First-principles data

indium monophosphide, Nb atom occupying an In lattice site, defect charge of +2 | r²SCAN | isotropic on-site force constant of Nb 16.4 eV/Å²